Calculated properties

Calculations on monoclinic Pt2Ni3Fe2 (C2/m, No. 12) with r2SCAN yield a 3d-projected electron count per Fe site in the occupied bands of 6.6, an occupied Fe 3d band center relative to the Fermi level of -3.43 eV, a 3d-projected electron count per Ni site in the occupied bands of 8.8, an occupied Ni 3d band center relative to the Fermi level of -2.11 eV, a 5d-projected electron count per Pt site in the occupied bands of 9.0 and an occupied Pt 5d band center relative to the Fermi level of -4.07 eV.
Calculations on tetragonal Ga2Cu2PdNiHf2 (P-4m2, No. 115) with r2SCAN yield a 5d-projected electron count per Hf site in the occupied bands of 3.2, an occupied Hf 5d band center relative to the Fermi level of -2.85 eV, a 3d-projected electron count per Ni site in the occupied bands of 8.8, an occupied Ni 3d band center relative to the Fermi level of -2.06 eV, a 4d-projected electron count per Pd site in the occupied bands of 9.2 and an occupied Pd 4d band center relative to the Fermi level of -3.92 eV.
With r2SCAN+rVV10, we obtain for Rb2BaPa2S7 (I4/mmm) a 4p-projected electron count per Rb site in the occupied bands of 6.0, an occupied Rb 4p band center relative to the valence band maximum of -10.09 eV, a 5p-projected electron count per Ba site in the occupied bands of 6.0, an occupied Ba 5p band center relative to the valence band maximum of -12.89 eV, a 6d-projected electron count per Pa site in the occupied bands of 2.9 and a 5f-projected electron count per Pa site in the occupied bands of 1.7.
Calculations on monoclinic Al5Mn2 (C2/m, No. 12) with r2SCAN yield a 3d-projected electron count per Mn site in the occupied bands of 5.8, an occupied Mn 3d band center relative to the Fermi level of -2.65 eV, a 3p-projected electron count per Al site in the occupied bands of 2.3 and an occupied Al 3p band center relative to the Fermi level of -4.25 eV.